DFT results

Nb2GeSe [Imm2]; PET-MAD-S 1.6 (machine-learned potential); lowest optical phonon at the zone centre (negative if imaginary) 142.2 cm⁻¹